- tetragonal ordered Cs0.8K0.2Br (I4/mmm, #139): HSE06 computed band gap 5.46 eV
- orthorhombic TlBa2AcO5 (Cmc21, #36): HSE06 computed band gap 2.32 eV
- orthorhombic Rb2MoO3(SeO3) (Pnma, #62): HSE06 computed band gap 4.45 eV
- monoclinic RbGdW2O8 (C2/c, #15): r2SCAN computed band gap 4.12 eV
- KHg2MnCl8 (P-1): HSE06 computed band gap 2.25 eV
- tetragonal FrW2O6 (I41/amd, #141): HSE06 computed band gap 0.00 eV
- monoclinic C10H11BrO (P21, #4): HSE06 computed band gap 5.27 eV
- Ce2NSBr2 (Pmc21): HSE06 computed band gap 1.97 eV
- monoclinic Ga3HfBr7 (Cm, #8): HSE06 computed band gap 3.09 eV
- orthorhombic KZnFeF6 (Imma, #74): HSE06 computed band gap 4.47 eV
- monoclinic NiFeNbO4F2 (Pm, #6): HSE06 computed band gap 3.27 eV
- orthorhombic PaBr3Cl (Cmcm, #63): HSE06 computed band gap 2.95 eV
- CrCoNiGa (F-43m): r2SCAN computed band gap 0.00 eV
- BiMg2O2(PO4) (Cmcm): GW (G0W0 from r2SCAN) computed band gap 6.10 eV
- tetragonal Rb2NaAmF6 (I4/m, #87): HSE06 computed band gap 3.61 eV
- tetragonal Rb2CaCrCl6 (I4/mmm, #139): HSE06 computed band gap 3.06 eV